Compound, System, Functional, Remark, Result
rock salt Al0.67Sc0.33N with C on 4.17% of the anion sites and O on 4.17% of the anion sites, "stress-free, one quasi-random Al32Sc16C2N44O2 cell", DFT (PBEsol), not checked against measurements, lattice constant a 4.221 Å
polar orthorhombic (Pca21) HfO2 with Ag on 6.25% of the cation sites and compensating vacancies on 4.69% of the O sites, "stress-free, one quasi-random Hf30Ag2O61 cell", DFT-LDA, not checked against measurements, lattice constant a 5.166 Å; lattice constant b 4.983 Å; lattice constant c 5.036 Å
zinc blende Al0.67Sc0.33N with Zn on 8.33% of the cation sites and Ti on 8.33% of the cation sites, "stress-free, one quasi-random Al24Sc16Ti4Zn4N48 cell", r2SCAN+rVV10, not checked against measurements, lattice constant a 4.566 Å
"Al-substituted Ruddlesden-Popper Sr₅Ti₄O₁₃ containing 1 O vacancy (2 Al for Ti, 2 formula units)", "lowest-energy arrangement found, stress-free, space group C2, axes of the ideal Ruddlesden-Popper cell with a ≤ b", r2SCAN+rVV10, not checked against measurements, lattice constant a 3.850 Å; lattice constant b 3.850 Å; lattice constant c 35.939 Å; volume per formula unit 266.36 Å³; mean bond angle at the anions that join octahedra 172.1 degrees
"Zn/Zr co-substituted AlN in the layered hexagonal phase, kept flat, with cation-site fractions of 8.33% and 8.33%, respectively", "εxx = εyy = +2% referred to the wurtzite phase's (0001) plane, one SQS realization, Al₄₀Zn₄Zr₄N₄₈", DFT-LDA, not checked against measurements, lattice constant a 3.209 Å; lattice constant c 4.382 Å
B1-phase AlN with In occupying 8.33% and La occupying 8.33% of cation sites, "relaxed lattice parameters and positions (zero stress), one Al₄₀In₄La₄N₄₈ SQS, no configurational averaging", DFT-LDA, not checked against measurements, lattice constant a 4.227 Å
anatase polymorph of TiO₂ with 1 Ga and 1 V incorporated substitutionally at Ti sites for every 16 formula units, "energetically preferred among sampled configurations, mechanically free, P1 structure, axes a ≤ b of the anatase parent cell", DFT (PBEsol), not checked against measurements, lattice constant a 3.757 Å; lattice constant b 3.771 Å; lattice constant c 9.558 Å; volume per formula unit 33.86 Å³; largest deviation of a cell angle from 90° 0.3 degrees
rutile TiO2 with 2 Al for Ti and 1 O vacancy in 8 formula units, "lowest arrangement found, (001) film clamped to the lattice of RuO2, space group Cm, the ideal rutile cell's axes a ≤ b", r2SCAN+rVV10, not checked against measurements; the film keeps a shear from its dopants' order, lattice constant a 4.467 Å; lattice constant b 4.467 Å; lattice constant c 2.985 Å
Hf₀.₅Zr₀.₅O₂ in the polar orthorhombic Pca2_1 structure with N substituted on 3.12% and F on 3.12% of the anion sites, "relaxed lattice parameters and positions (zero stress), one Hf₁₆Zr₁₆O₆₀N₂F₂ SQS, no configurational averaging", r2SCAN+rVV10, not checked against measurements, lattice constant a 5.251 Å; lattice constant b 5.048 Å; lattice constant c 5.079 Å
"Zn/Si co-substituted GaN in the layered hexagonal phase, kept flat, with cation-site fractions of 16.7% and 16.7%, respectively", "εxx = εyy = +2% referred to the wurtzite phase's (0001) plane, one SQS realization, Ga₃₂Zn₈Si₈N₄₈", r2SCAN+rVV10, not checked against measurements, lattice constant a 3.211 Å; lattice constant c 4.821 Å
"sphalerite-type AlN with B and Lu occupying 4.17% and 4.17% of the cation sublattice, respectively", "relaxed lattice parameters and positions (zero stress), one Al₄₄B₂Lu₂N₄₈ SQS, no configurational averaging", DFT (r2SCAN), not checked against measurements, lattice constant a 4.372 Å
rock salt GaN with As on 2.08% of the anion sites, "σ = 0, Ga₄₈N₄₇As supercell", DFT (PBEsol), not checked against measurements, lattice constant a 4.250 Å